DFT results

rhombohedral NbLiO₃ (R3c), Cr_Li center; DFT-r2SCAN; local moment on the Cr atom (charge +3, in its PAW sphere) 1.87 μB; local moment on the Cr atom (charge +2, in its PAW sphere) 2.59 μB
ceria (CeO₂) (Fm-3m), Crᵢ center; DFT-r2SCAN (remark: a lower state may be missing); local moment on the Cr atom (charge +4, in its PAW sphere) 1.67 μB; local moment on the Cr atom (charge +3, in its PAW sphere) 2.39 μB
B-Nb₂O₅, Cr_Nb center; DFT-r2SCAN; local moment on the Cr atom (charge -2, in its PAW sphere) 2.54 μB
YAl3N4 (Cm), Cr on Y's site, an ordered alloy; DFT-r2SCAN; local moment on the Cr atom (charge +1, in its PAW sphere) 1.81 μB; local moment on the Cr atom (charge 0, in its PAW sphere) 2.48 μB; local moment on the Cr atom (charge -1, in its PAW sphere) 2.97 μB
Ta3N5 (Cmcm), Cr on Ta's site, on the 8f site with 6 N neighbours at a mean 2.09 Å; DFT-r2SCAN; local moment on the Cr atom (charge -2, in its PAW sphere) 2.55 μB
Al₂MgO₄ spinel (Fd-3m), Cr_Al center; DFT-r2SCAN; local moment on the Cr atom (charge 0, in its PAW sphere) 2.65 μB; local moment on the Cr atom (charge -1, in its PAW sphere) 3.35 μB
alpha-TeO2 (P41212), Cr on Te's site; DFT-r2SCAN; local moment on the Cr atom (charge 0, in its PAW sphere) 1.78 μB; local moment on the Cr atom (charge -1, in its PAW sphere) 2.58 μB; local moment on the Cr atom (charge -2, in its PAW sphere) 3.27 μB